Calculated properties

When Sn replacing In in CdInAsS in R3m is calculated with HSE06, the donor level (+/0) above E_v is 0.91 eV and the donor level (+/0) below E_c is 0.00 eV. When Ta on Y's site in Y3TaO7 in C2221 (site 8c at 0.23 0.27 0.26) is calculated with DD-RSH-CAM, the triple acceptor level (2−/3−) above E_v is 5.18 eV, the triple acceptor level (2−/3−) below E_c is 1.33 eV, the transition level (3−/4−) above E_v is 5.23 eV and the transition level (3−/4−) below E_c is 1.27 eV. We ran r2SCAN with HSE06 band edges on a vacant Ti site in Ti₃O₃N₂ in Cmcm (site 4c at 0 0.2 0.25) (remark: further charges may be stable) and found that its transition level (2+/0) above E_v is 1.70 eV, its transition level (2+/0) below E_c is 1.04 eV, its transition level (0/4−) above E_v is 1.71 eV and its transition level (0/4−) below E_c is 1.03 eV. When Be on B's site in CuBSe2 in Pna21 is calculated with HSE06, the acceptor level (0/−) above E_v is 0.07 eV and the acceptor level (0/−) below E_c is 2.54 eV. We ran r2SCAN with HSE06 band edges on interstitial Hf in Ca6HfO8 in Fm-3m (remark: further charges may be stable) and found that its acceptor level (0/−) above E_v is 5.44 eV, its acceptor level (0/−) below E_c is 0.40 eV, its double acceptor level (−/2−) above E_v is 5.72 eV and its double acceptor level (−/2−) below E_c is 0.12 eV. We ran HSE06 on N replacing O in Na₂PdO₂ in Immm and found that its acceptor level (0/−) above E_v is 2.06 eV and its acceptor level (0/−) below E_c is 1.05 eV. We ran r2SCAN with HSE06 band edges on Ca vacancy in CaAl2O4 in P21/m and found that its double acceptor level (−/2−) above E_v is 1.84 eV and its double acceptor level (−/2−) below E_c is 5.04 eV. When Mg replacing Al in Ag₂Al₂Se₃S in C2 is calculated with r2SCAN with HSE06 band edges, the acceptor level (0/−) above E_v is 0.20 eV and the acceptor level (0/−) below E_c is 2.30 eV.